Computed values

Within PET-OMat-S (machine-learned potential), W$_{4}$CuAgGa$_{2}$ [Pm] (remark: without LO-TO splitting) is found to have a highest-frequency Γ mode without LO–TO splitting of 213 cm-1.

C2H3AuClN [P21/m] (at 1.5 GPa) was studied in SevenNet-l3i5+D3(BJ) (machine-learned potential) (remark: without LO-TO splitting), where its highest-frequency Γ mode without LO–TO splitting equals 3012 cm-1.

TiTaCo$_{5}$Pt [Pmm2] was studied in PET-OMat-S (machine-learned potential) (remark: without LO-TO splitting), where its highest-frequency Γ mode without LO–TO splitting equals 269 cm-1.

Within MACE-MPA-0 (machine-learned potential), Y4AlIn3O12 [P-1] (remark: without LO-TO splitting) is found to have a highest-frequency Γ mode without LO–TO splitting of 621 cm-1.

CrFe$_{2}$Al [P4/mmm] was studied in PET-OMat-S (machine-learned potential) (remark: without LO-TO splitting), where its highest-frequency Γ mode without LO–TO splitting equals 383 cm-1.

Within SevenNet-l3i5 (machine-learned potential), ScPt$_{6}$Cd [P4/mmm] (remark: without LO-TO splitting) is found to have a highest-frequency Γ mode without LO–TO splitting of 238 cm-1.

C$_{8}$H$_{12}$N$_{4}$ [P$\bar{1}$] was studied in r2SCAN+D3(BJ) (remark: without LO-TO splitting), where its highest-frequency Γ mode without LO–TO splitting equals 3154 cm-1.

Within PET-OMat-S (machine-learned potential), Ru$_{4}$CuPt$_{3}$Al$_{8}$ [I4/mmm] (remark: without LO-TO splitting) is found to have a highest-frequency Γ mode without LO–TO splitting of 402 cm-1.

GdRhP [I4$_{1}$md] was studied in PET-OMat-S (machine-learned potential) (remark: without LO-TO splitting), where its highest-frequency Γ mode without LO–TO splitting equals 354 cm-1.

Within SevenNet-0 (machine-learned potential), NbAu3 [Pmmn] (remark: without LO-TO splitting) is found to have a highest-frequency Γ mode without LO–TO splitting of 159 cm-1.

Within PET-OMat-S (machine-learned potential), Ti$_{3}$TaCo$_{4}$Al$_{4}$ [Pmm2] (remark: without LO-TO splitting) is found to have a highest-frequency Γ mode without LO–TO splitting of 405 cm-1.

Within r2SCAN+D3(BJ), C$_{10}$H$_{6}$O$_{6}$ [C2/c] (P = 4.5 GPa) (remark: without LO-TO splitting) is found to have a highest-frequency Γ mode without LO–TO splitting of 3355 cm-1.